Calculated properties

| Formula | Space group | Functional | Plasma frequency spread Δω_p (max − min) [eV] |
|---|---|---|---|
| trigonal Sr2Ni5Si3 | P-3m1, #164 | r2SCAN+rVV10 | 5.95 |
| hexagonal Ca2Os2I | P63/mmc, #194 | r2SCAN+rVV10 | 2.59 |
| hexagonal Ba3N | P63/mcm, #193 | r2SCAN+D3 | 0.90 |